Simulation summary

With PBEsol+DMFT, we obtain for B20 manganese monogermanide a largest long-lived d-shell local moment in the paramagnetic state of 1.851 μ_B, a largest instantaneous d-shell moment m_inst of 2.606 μ_B and a m*/m_band of 4.031.

With PBEsol+DMFT, we obtain for Zr2Co2Ag (Immm) (-0.75% biaxial strain in the (001) plane) a largest long-lived d-shell local moment in the paramagnetic state of 0.233 μ_B, a largest instantaneous d-shell moment m_inst of 1.454 μ_B and a m*/m_band of 1.284.

With PBEsol+DMFT, we obtain for ScZrRhCu (F-43m) (+0.75% biaxial strain in the (001) plane) a largest long-lived d-shell local moment in the paramagnetic state of 0.056 μ_B, a largest instantaneous d-shell moment m_inst of 1.219 μ_B and a m*/m_band of 1.020.

With PBEsol+DMFT, we obtain for TaNi (P4/nmm) a largest long-lived d-shell local moment in the paramagnetic state of 0.035 μ_B, a largest instantaneous d-shell moment m_inst of 1.041 μ_B and a m*/m_band of 1.106.

Calculations on W2IrRu (P4/mmm) with PBEsol+DMFT yield a largest long-lived d-shell local moment in the paramagnetic state of 0.107 μ_B, a largest instantaneous d-shell moment m_inst of 1.532 μ_B and a m*/m_band of 1.053.

With PBEsol+DMFT, we obtain for MnRu2Bi (Immm) a largest long-lived d-shell local moment in the paramagnetic state of 3.762 μ_B and a largest instantaneous d-shell moment m_inst of 3.886 μ_B.

Calculations on ZrRuNiZn (Pmmm) with PBEsol+DMFT yield a largest long-lived d-shell local moment in the paramagnetic state of 0.061 μ_B, a largest instantaneous d-shell moment m_inst of 1.419 μ_B and a m*/m_band of 1.099.

Calculations on Na2MnGeS4 (I-4) with PBEsol+DMFT yield a largest long-lived d-shell local moment in the paramagnetic state of 4.751 μ_B and a largest instantaneous d-shell moment m_inst of 4.777 μ_B.

Calculations on V3Al4 (Immm) with PBEsol+DMFT yield a largest long-lived d-shell local moment in the paramagnetic state of 0.623 μ_B, a largest instantaneous d-shell moment m_inst of 2.036 μ_B and a m*/m_band of 1.476.

Calculations on ZrFe4Au (F-43m) (-1.5% biaxial strain in the (001) plane) with PBEsol+DMFT yield a largest long-lived d-shell local moment in the paramagnetic state of 1.565 μ_B, a largest instantaneous d-shell moment m_inst of 2.258 μ_B and a m*/m_band of 3.714.

Calculations on Hf2Nb2VN5 (P3m1) with PBEsol+DMFT yield a largest long-lived d-shell local moment in the paramagnetic state of 0.102 μ_B, a largest instantaneous d-shell moment m_inst of 1.698 μ_B and a m*/m_band of 1.066.

Calculations on NbVW2 (P4/mmm) with PBEsol+DMFT yield a largest long-lived d-shell local moment in the paramagnetic state of 0.071 μ_B, a largest instantaneous d-shell moment m_inst of 1.780 μ_B and a m*/m_band of 1.075.

With PBEsol+DMFT, we obtain for TaVGa2 (Amm2) (-0.8% biaxial strain in the (001) plane) a largest long-lived d-shell local moment in the paramagnetic state of 0.204 μ_B, a largest instantaneous d-shell moment m_inst of 1.872 μ_B and a m*/m_band of 1.223.

With PBEsol+DMFT, we obtain for SrRhGe3 (I4mm) a largest long-lived d-shell local moment in the paramagnetic state of 0.048 μ_B, a largest instantaneous d-shell moment m_inst of 1.136 μ_B and a m*/m_band of 1.027.

Calculations on V2SiSb3 (P-4m2) (on the lattice of Ti2SiSb3) with PBEsol+DMFT yield a largest long-lived d-shell local moment in the paramagnetic state of 0.658 μ_B, a largest instantaneous d-shell moment m_inst of 2.053 μ_B and a m*/m_band of 1.502.

Calculations on Nb2CuCS2 (P3m1) (-0.5% biaxial strain in the (11-20) plane) with PBEsol+DMFT yield a largest long-lived d-shell local moment in the paramagnetic state of 0.087 μ_B, a largest instantaneous d-shell moment m_inst of 1.673 μ_B and a m*/m_band of 1.065.

Calculations on MoWS6 (P4cc) with PBEsol+DMFT yield a largest long-lived d-shell local moment in the paramagnetic state of 0.000 μ_B and a largest instantaneous d-shell moment m_inst of 1.653 μ_B.

Calculations on CoGa2 (P4/mmm) (-1% biaxial strain in the (110) plane) with PBEsol+DMFT yield a largest long-lived d-shell local moment in the paramagnetic state of 0.119 μ_B, a largest instantaneous d-shell moment m_inst of 1.363 μ_B and a m*/m_band of 1.244.

Calculations on Zn3CoN (P4/mmm) (+1% uniaxial strain along [001]) with PBEsol+DMFT yield a largest long-lived d-shell local moment in the paramagnetic state of 0.440 μ_B, a largest instantaneous d-shell moment m_inst of 1.453 μ_B and a m*/m_band of 1.659.

Calculations on CoNi5 (Cmmm) with PBEsol+DMFT yield a largest long-lived d-shell local moment in the paramagnetic state of 1.369 μ_B, a largest instantaneous d-shell moment m_inst of 1.782 μ_B and a m*/m_band of 2.675.

Calculations on Nb2O3 (C2/c) with PBEsol+DMFT yield a largest long-lived d-shell local moment in the paramagnetic state of 0.031 μ_B, a largest instantaneous d-shell moment m_inst of 1.507 μ_B and a m*/m_band of 1.101.

With PBEsol+DMFT, we obtain for NiSn (P63/mmc) (+1.5% uniaxial strain along [0001]) a largest long-lived d-shell local moment in the paramagnetic state of 0.059 μ_B, a largest instantaneous d-shell moment m_inst of 0.971 μ_B and a m*/m_band of 1.217.

With PBEsol+DMFT, we obtain for NaPVO4 (I-4) (on the lattice of NaBVO4) a largest long-lived d-shell local moment in the paramagnetic state of 2.898 μ_B and a largest instantaneous d-shell moment m_inst of 2.960 μ_B.

With PBEsol+DMFT, we obtain for NiAg7 (Fm-3m) a largest long-lived d-shell local moment in the paramagnetic state of 0.457 μ_B, a largest instantaneous d-shell moment m_inst of 0.987 μ_B and a m*/m_band of 1.787.

With PBEsol+DMFT, we obtain for La2IrNi (R3m) a largest long-lived d-shell local moment in the paramagnetic state of 0.059 μ_B, a largest instantaneous d-shell moment m_inst of 1.042 μ_B and a m*/m_band of 1.062.

Calculations on CoNiRu4 (P4/mmm) with PBEsol+DMFT yield a largest long-lived d-shell local moment in the paramagnetic state of 0.407 μ_B, a largest instantaneous d-shell moment m_inst of 1.586 μ_B and a m*/m_band of 1.436.

With PBEsol+DMFT, we obtain for Ta5NbC6 (P-62m) a largest long-lived d-shell local moment in the paramagnetic state of 0.143 μ_B, a largest instantaneous d-shell moment m_inst of 1.667 μ_B and a m*/m_band of 1.027.

With PBEsol+DMFT, we obtain for Mo4Se3 (R-3m) a largest long-lived d-shell local moment in the paramagnetic state of 0.137 μ_B, a largest instantaneous d-shell moment m_inst of 1.775 μ_B and a m*/m_band of 1.131.

With PBEsol+DMFT, we obtain for B2 CoHf (Pm-3m) a largest long-lived d-shell local moment in the paramagnetic state of 0.503 μ_B, a largest instantaneous d-shell moment m_inst of 1.495 μ_B and a m*/m_band of 1.752.

With PBEsol+DMFT, we obtain for VAu (Pmma) a largest long-lived d-shell local moment in the paramagnetic state of 0.806 μ_B, a largest instantaneous d-shell moment m_inst of 2.130 μ_B and a m*/m_band of 1.774.

Calculations on W3Cr (Cmmm) with PBEsol+DMFT yield a largest long-lived d-shell local moment in the paramagnetic state of 0.241 μ_B, a largest instantaneous d-shell moment m_inst of 1.963 μ_B and a m*/m_band of 1.141.

Calculations on SrZrNi2 (P4/mmm) with PBEsol+DMFT yield a largest long-lived d-shell local moment in the paramagnetic state of 0.047 μ_B, a largest instantaneous d-shell moment m_inst of 0.981 μ_B and a m*/m_band of 1.149.